| Formula | Symmetry | Case | Method | Remark | Result |
|---|---|---|---|---|---|
| silicon carbide | #186 | Ti_Si at the Si core of the basal-plane 90° Shockley partial dislocation, 4H polytype, Burgers vector 1/3⟨1-100⟩, line along ⟨11-20⟩, glide plane (0001), core structure: glide set, with the single-period reconstruction, one defect per 12.3 Å of line | DFT (r2SCAN) | not checked against measurements | Fermi level above the bulk VBM at which the defect at the core changes between charge states +2 and +1 0.61 eV; Fermi level above the bulk VBM at which the defect at the core changes between charge states +1 and 0 0.91 eV |
| hydroxylated monoclinic ZrO2(-111), with 4.5 bridging OH per nm² | - | surface Zr atom (bonded to 6 O, and to N of the adsorbate; 1.2 Å below the adsorbate-free surface's top heavy atom) beside the adsorbed product of the step O-Hf(C5H5)(NMe2)2* + H2O → O-Hf(C5H5)(NMe2)(OH)* + HNMe2 (earlier: HfCp(NMe2)3 binds at O-H and loses NMe2 as HNMe2), coverage 0.75 per nm² | HSE06 ΔSCF on r2SCAN+rVV10 geometries | its lab check passed, but had no case like this; its calibration, in a metal, may not carry over; the product may have lower forms; less sure for a transition metal in a compound | Zr 3d5/2 binding energy (referenced to the vacuum level of the adsorbate-free surface, calibrated to one measured line) 186.33 eV |
| amorphous InGaZnO4 of low density (5.24 g/cm³) | - | O atom (bonded to 1 In, 1 Ga and 1 Zn; 2.79 Å from the defect) at an O vacancy holding one H (charge +1; as H on metal; the missing O was bonded to 2 Ga and 2 Zn; nearest metals Ga at 1.8 Å, Ga at 1.9 Å, Zn at 2.6 Å, Zn at 3.3 Å and Zn at 3.6 Å) | DFT (r2SCAN) | such values missed their lab check; a learned potential made the glass | C_Q(¹⁷O) -5.38 MHz; asymmetry ηQ of the quadrupole coupling tensor 0.83 |
| F-43m GaAs containing 3.4×10²⁰ cm⁻³ of Bi_As defects (1.56% of As sites) | - | periodic dopants in the neutral charge state, lattice vectors of the r2SCAN-relaxed undoped host, spin-orbit effects omitted | DFT (r2SCAN) | not checked against measurements | doped-to-undoped conduction band velocity ratio at the filling level for one electron per dopant, corrected for supercell band folding 1; unfolded conduction band (CB) weight at the Fermi level for an electron density equal to the dopant density 99 %; fraction of conduction-band weight on bismuth at the level one electron per dopant would fill to 0.4 %; contribution of the replaced host atom to the conduction band before doping, at the Fermi level for one electron per dopant 0.6 % |
| anatase polymorph of TiO₂ doped substitutionally with 1 Ga (for Ti) and interstitially with 1 Li per 16 formula units | - | lowest-energy arrangement identified, zero stress, space group C2, ideal anatase setting with a ≤ b, monodomain, clamped (constant-strain) response at 0 K | DFT (PBEsol) | the same calculation in r2SCAN+rVV10 missed its lab check | average static dielectric constant 53.9; total (electronic + ionic) dielectric constant along a 66.2; static dielectric tensor component εbb 66.2; zero-frequency relative permittivity for E ∥ c 29.4 |
| amorphous oxide of In and Zn in the atomic ratio 1:3 | - | O atom (bonded to 3 In and 1 Zn at 1.96 to 2.62 Å), quenched structure 2, no defects | r2SCAN with semicore states | such values missed their lab check; a learned potential made the glass | C_Q(¹⁷O) 1.57 MHz |
| bare Ru(0001) | - | reaction [C4H4S]* + Ru(tmm)(CO)3 → [C4H4S]Ru(tmm)(CO)2* + CO (Ru(tmm)(CO)3 = tricarbonyl(trimethylenemethane)ruthenium) at a full inhibitor layer of thiophene (bound by thiophene → C4H4S*; 2.5 per nm²), less one molecule per cell,, 1.57 nm² cell | r2SCAN+rVV10 | not checked against measurements; other bonds change too | reaction energy with the products still adsorbed, referenced to the separated reactants -2.93 eV; ΔE, separated reactants → separated products -1.58 eV |
| unimolecular gas-phase decomposition of Zn(SiH₃) to Zn + SiH₃ | - | - | CCSD(T)//ωB97X-D3(BJ) | not checked against measurements | dissociation energy at 0 K 0.57 eV |
| adsorbate-free Si(001)-(2×1) | - | reaction SbH3(g) → SbH2* + H* (dissociative adsorption; SbH2 goes to the Si atom and H to the Ge atom) at the two atoms of one dimer (bare Si and bare Ge), lateral cell area of 2.36 nm² | transition-state theory on r2SCAN+rVV10 | this method missed its lab check on barriers; a lower path may exist | lg(k/s⁻¹), adsorbed state → TS, at 1000 °C 10.1 |
| surface reaction N₂H₄(ads) + Br(ads) → NH₂NH(ads) + HBr(ads) on N-terminated ε-TaN(10-11) | - | - | harmonic transition-state theory on optB88-vdW//rev-vdW-DF2 | the same calculation in rev-vdW-DF2 missed its lab check on barriers | log10 of the forward rate coefficient in s⁻¹ per surface site at 200 °C, for unit coverages of the reactants -4.9; log10 of the forward rate coefficient in s⁻¹ per surface site at 300 °C, for unit coverages of the reactants -1.7; log10 of the forward rate coefficient in s⁻¹ per surface site at 400 °C, for unit coverages of the reactants 0.6; log10 of the reverse rate constant in s⁻¹ at 300 °C, per site at unit coverages 7.9 |
| ZrF4 adsorbed on Si-terminated ZrSi2(021) (axes c < a < b) | - | - | detailed balance with unit sticking on optB88-vdW//rev-vdW-DF2 | the same calculation in rev-vdW-DF2 missed its lab check on binding energies | log10 k_des (s⁻¹) at 200 °C 4.7; log10 k_des (s⁻¹) at 300 °C 6.9; log10 k_des (s⁻¹) at 400 °C 8.4 |
| magnesium oxide | #225 | Au substituting for Mg (Au_Mg), q = -1 | DFT (r2SCAN) | - | Au displacement from the ideal lattice site 0.00 Å |
| Ir(111)-(2×2) with 0.25 ML of O in fcc sites | - | C atom (in CH3; bonded to 3 H, and to O of the surface) of reacted AlHMe2 (split into CH3Al (on Ir and O), H (on Ir) and CH3 (on O)), adsorbed at a surface density of 0.98 × 10¹⁴ per cm² | RPBE ΔSCF on r2SCAN+rVV10 geometries | its lab check passed, but had no case like this; other products may be lower | Fermi-referenced C 1s XPS binding energy calibrated to a single measured peak 285.57 eV |
| reaction TiCpCl3* → Ti(cyclo[CCHCHCHCH])Cl3* + H* on Si-terminated C54-TiSi2(111) precovered with 7.3 CH3 per nm² | - | lateral cell area: 1.36 nm² | harmonic transition-state theory on optB88-vdW//rev-vdW-DF2 | the same calculation in rev-vdW-DF2 missed its lab check on clean surfaces' barriers; the surface itself rearranges; the layer rearranges into a lower form than its reference; counts from the reactant's rearranged layer; the top may be too high, as its layer is in a higher form than the reactant's; may include a further rebuilding of the surface; may be too fast, as any rise to the separated fragments isn't counted | 200 °C forward rate constant, log10(k/s⁻¹) -12.0; 300 °C forward rate constant, log10(k/s⁻¹) -7.9; 400 °C forward rate constant, log10(k/s⁻¹) -4.9 |
| CH₃NCH* dissociation to CH₃NC* + H* on the IrAl(110) surface exposing both Al and Ir | - | - | rev-vdW-DF2 | - | C-H bond length in the transition state (breaking bond) 1.42 Å; ν_imag of the transition state (magnitude, slab frozen) 625 1/cm; net Bader charge on the adsorbate in the activated complex -0.64 e; ZPE difference between transition state and initial state -0.17 eV |
| thermal ALD of Rh on Rh(111) using Rh(EtCp)(COD) followed by H₂O₂ | - | doses: 10 Pa for 2 s then 100 Pa for 10 s, with 5 s purges, cod: 1,5-cyclooctadiene | a mean-field microkinetic model on r2SCAN+rVV10//rev-vdW-DF2 (worse than guessing on published processes) | this model missed its lab check; the model has no sink for the precursor's carbon, so any that stays limits growth; the slab's lower magnetic state isn't used; self-limited growth | net growth per cycle of rhodium at a deposition temperature of 300 °C 1.3 atoms/nm²; net growth per cycle of rhodium at a deposition temperature of 400 °C 1.4 atoms/nm² |
| α-alumina | #167 | P substituting for O (P_O), defects of charge -1 at 1×10²⁰ cm⁻³, no scattering by free electrons or holes, mean over crystal directions | HSE06 (partly with r2SCAN force constants) + T-matrix and Boltzmann transport | the same calculation in r2SCAN missed its lab check on dopants that give free carriers | κL (300 K, defect mass perturbation only) 36.4 W m-1 K-1 |
| amorphous MoO₃, OH coverage 4.1 nm⁻² (native MoOx model) | - | reaction Hf(NMe2)4 → Hf(NMe2)3* + NMe2* (Hf(NMe2)4 = tetrakis(dimethylamido)hafnium) at a full inhibitor layer of ethanol (bound by EtOH + OH* → C2H5O* + H2O; 3.4 per nm²), less one molecule per cell,, slab cell with a surface area of 1.46 nm² | rev-vdW-DF2//r2SCAN+rVV10 | not checked against measurements; a structure isn't fully relaxed; from a constrained structure, not a true saddle; its electronic state is in doubt; one patch of a glass that a learned potential made | activation barrier from the adsorbed state 0.31 eV |
| Si₄₀O₄₀N₁₈C₁₀H₁₄ model of amorphous SiOCN with 11 at.% hydrogen | - | one CO2 molecule, lowest-energy site in one cell, centered 2.93 Å from the nearest atom of the pristine glass, shortest contact O–H 2.40 Å | rev-vdW-DF2 on r2SCAN+rVV10 geometries | not checked against measurements; the glass is a bond-switching model; for the intact gas, which may also react with the glass | insertion energy (from the gas phase, negative when bound) -0.50 eV |
| MoF₄ on Si-terminated tetragonal MoSi₂(112) | - | - | detailed balance with unit sticking on optB88-vdW//rev-vdW-DF2 | the same calculation in rev-vdW-DF2 missed its lab check on binding energies; some starts fell apart, so it may be short-lived | log10 k_des (s⁻¹) at 200 °C -12.7; log10 k_des (s⁻¹) at 300 °C -7.3; log10 k_des (s⁻¹) at 400 °C -3.5 |
| amorphous InGaZnO_x (In/Ga/Zn molar ratio 2/1/1) | - | O atom (bonded to 3 In and 1 Ga; 2.87 Å from the defect) at an O vacancy (charge +2; the missing O was bonded to 2 In and 1 Ga; nearest metals In at 2.2 Å, Ga at 2.9 Å, Zn at 3.2 Å, In at 3.4 Å and Ga at 3.8 Å) | DFT (r2SCAN) | such values missed their lab check; a learned potential made the glass | C_Q(¹⁷O) -3.53 MHz; asymmetry ηQ of the quadrupole coupling tensor 0.33 |
| bare Cu(111) | - | reaction Ru(EtCp)2 → Ru(EtCp)* + EtCp* (Ru(EtCp)2 = bis(ethylcyclopentadienyl)ruthenium) at a full inhibitor layer of methanesulfonic acid (bound by MeSO3H → CH3SO3* + ½ H2; 5.4 per nm²), less one molecule per cell,, 1.48 nm² cell | optB88-vdW//r2SCAN+rVV10 | not checked against measurements; a surface atom is drawn up, over an unknown barrier; from a constrained structure, not a true saddle; the inhibitors move aside, over an unknown barrier; the reference layer relaxed to a lower form | energy of the transition state with respect to the separated reactants 1.61 eV; activation barrier from the adsorbed state 2.62 eV; shift of the transition-state energy by the inhibitor, inhibited less uninhibited surface, each at its best site 1.84 eV |
| SrTiO₃ (perovskite, 8 f.u. cell, 1 Ta in place of Ti, 1 N in place of O) | - | most stable configuration found, fully relaxed, P1 symmetry, pseudocubic a ≤ b ≤ c, clamped single-domain values at 0 K | DFT (PBEsol) | the same calculation in r2SCAN+rVV10 missed its lab check; a very soft mode makes the permittivity uncertain along one axis; the cell is polar, so this may be a frozen ferroelectric's response; omits the quantum motion that keeps real SrTiO3 non-polar | min. principal dielectric constant (static) 106; second-largest principal static dielectric constant 188; max. principal static k-value 309 |
| TaBr₅* + AlCl₃* → AlBrCl₃* + TaBr₄* step on the (110) surface of Al₃Ta with Al termination | - | - | rev-vdW-DF2 | close to its periodic image, so may depend on the cell's size; further bonds break past the saddle | Ta-Br bond length in the transition state (breaking bond) 3.29 Å; r(Br···Al) of the newly forming bond in the transition structure 2.94 Å; ν_imag of the transition state (magnitude, slab frozen) 66 1/cm; net Bader charge on the adsorbate in the activated complex -3.58 e; ZPE difference between transition state and initial state -0.01 eV |